Computed values

compound, functional, remark, result, observed
Fd3̄m Ge(110)/F4̄3m GaAs(110) heterojunction, r2SCAN+rVV10, -, E_v(Ge) - E_v(GaAs) 0.57 eV, the interface of GaAs with Ge: valence band offset 0.53 eV (Ge's edge is the higher)
P6₃/mmc InSe(0001)/Cmcm Ta₃N₅(001) heterojunction, r2SCAN+rVV10 with HSE06 band edges, -, E_v(InSe) - E_v(Ta₃N₅) -0.67 eV; E_c(InSe) - E_c(Ta₃N₅) -1.79 eV, -
Fd3̄m MgSc₂S₄(110)/Pnma GeSe(001) heterojunction, r2SCAN+rVV10 with HSE06 band edges, -, E_v(MgSc₂S₄) - E_v(GeSe) -1.68 eV; E_c(MgSc₂S₄) - E_c(GeSe) -0.40 eV, -
Pm3̄m K₃OI(100)/Fm3̄m YN(100) heterojunction, r2SCAN+rVV10 with HSE06 band edges, -, E_v(K₃OI) - E_v(YN) -1.56 eV; E_c(K₃OI) - E_c(YN) -0.27 eV, -
I4̄2d CuAlS₂(110)/P4̄m2 HgCdTe₂(112) [zincblende (110)] heterojunction, r2SCAN+rVV10 with HSE06 band edges, -, E_v(CuAlS₂) - E_v(HgCdTe₂) -0.67 eV; E_c(CuAlS₂) - E_c(HgCdTe₂) 2.03 eV, -
P4̄m2 AlGaAs₂(001) [zincblende (100)]/P4/nmm BaHfN₂(001) heterojunction, r2SCAN+rVV10 with HSE06 band edges, -, E_v(AlGaAs₂) - E_v(BaHfN₂) 0.54 eV; E_c(AlGaAs₂) - E_c(BaHfN₂) 0.15 eV, -
"F-43m CdSe(100) on P-4m2 InGaSb2(001) [zincblende (100)], fit 4", r2SCAN+rVV10 with HSE06 band edges, not checked against measurements, E_v(CdSe) - E_v(InGaSb₂) -1.16 eV; E_c(CdSe) - E_c(InGaSb₂) 0.12 eV, -
P4mm PbTiO3(100) on Fm-3m Rb2Te(110), r2SCAN+rVV10 with HSE06 band edges, -, E_v(PbTiO₃) - E_v(Rb₂Te) -1.26 eV; E_c(PbTiO₃) - E_c(Rb₂Te) -0.92 eV, -
F4̄3m AlP(110)/R3̄c LaAlO₃(101̄4) heterojunction, r2SCAN+rVV10 with HSE06 band edges, -, E_v(AlP) - E_v(LaAlO₃) 3.29 eV; E_c(AlP) - E_c(LaAlO₃) 0.31 eV, -
P63mc BeO(10-10) on I-42d AgInS2(110), r2SCAN+rVV10 with HSE06 band edges, -, E_v(BeO) - E_v(AgInS₂) -2.90 eV; E_c(BeO) - E_c(AgInS₂) 5.24 eV, -
F4̄3m CdSe(110)/Pnma YF₃(010) heterojunction, r2SCAN+rVV10 with HSE06 band edges, -, E_v(CdSe) - E_v(YF₃) 4.76 eV; E_c(CdSe) - E_c(YF₃) -4.17 eV, -
F4̄3m BeTe(110)/P31c Si₃N₄(101̄0) heterojunction, r2SCAN+rVV10 with HSE06 band edges, -, E_v(BeTe) - E_v(Si₃N₄) 3.25 eV; E_c(BeTe) - E_c(Si₃N₄) -0.51 eV, -